DFT results

Crystal & Case & Functional & Remark & Result \\
\hline
methylated amorphous SiO2 (a model of SiOCH), with 2.8 Si-CH3 and 1.4 OH per nm² & tricarbonyl(1,3-cyclohexadiene)ruthenium adsorbed, 1.45 nm² cell & transition-state theory on optB88-vdW//r²SCAN+rVV10 & not checked against measurements; one patch of a glass that a learned potential made; the slab may have a lower form & Arrhenius parameter Ea of molecular desorption at 250 °C 0.73 eV; base-10 logarithm of the rate constant for desorption of the intact molecule in s⁻¹ at 150 °C 9.5; base-10 logarithm of the rate constant for desorption of the intact molecule in s⁻¹ at 250 °C 11.2; base-10 logarithm of the rate constant for desorption of the intact molecule in s⁻¹ at 350 °C 12.3; base-10 logarithm of the rate constant for desorption of the intact molecule in s⁻¹ at 450 °C 13.1 \\
clean (0001) surface of ruthenium & bis(cyclopentadienyl)dihydridomolybdenum adsorbed, 1.01 nm² cell & transition-state theory on r²SCAN+rVV10 & crowded by its periodic images; the adsorbed molecule has a nearly broken bond & Arrhenius parameter Ea of molecular desorption at 250 °C 4.38 eV; log10 of the pre-exponential factor for molecular desorption in s⁻¹ at 250 °C 18.1; base-10 logarithm of the rate constant for desorption of the intact molecule in s⁻¹ at 150 °C -34.1; base-10 logarithm of the rate constant for desorption of the intact molecule in s⁻¹ at 250 °C -24.1; base-10 logarithm of the rate constant for desorption of the intact molecule in s⁻¹ at 350 °C -17.4; base-10 logarithm of the rate constant for desorption of the intact molecule in s⁻¹ at 450 °C -12.5 \\
amorphous Si₃N₄ with F and NH surface densities of 4.3 and 4.3 nm⁻², respectively & HfCl4 adsorbed, 1.16 nm² cell & transition-state theory on optB88-vdW//r²SCAN+rVV10 & not checked against measurements; one patch of a glass that a learned potential made; the slab has a lower form & Arrhenius parameter Ea of molecular desorption at 250 °C 0.87 eV; base-10 logarithm of the rate constant for desorption of the intact molecule in s⁻¹ at 150 °C 6.4; base-10 logarithm of the rate constant for desorption of the intact molecule in s⁻¹ at 250 °C 8.4; base-10 logarithm of the rate constant for desorption of the intact molecule in s⁻¹ at 350 °C 9.8; base-10 logarithm of the rate constant for desorption of the intact molecule in s⁻¹ at 450 °C 10.7 \\
a-Al₂O₃ surface covered with fluorine at 7.2 atoms/nm² & MoOCl4 adsorbed, 1.11 nm² cell & transition-state theory on ωB97M-V//r²SCAN+rVV10 & not checked against measurements; includes a rearrangement of the surface; one patch of a glass that a learned potential made; the slab has a lower form & Arrhenius parameter Ea of molecular desorption at 250 °C 1.21 eV; base-10 logarithm of the rate constant for desorption of the intact molecule in s⁻¹ at 150 °C 2.8; base-10 logarithm of the rate constant for desorption of the intact molecule in s⁻¹ at 250 °C 5.6; base-10 logarithm of the rate constant for desorption of the intact molecule in s⁻¹ at 350 °C 7.4; base-10 logarithm of the rate constant for desorption of the intact molecule in s⁻¹ at 450 °C 8.8 \\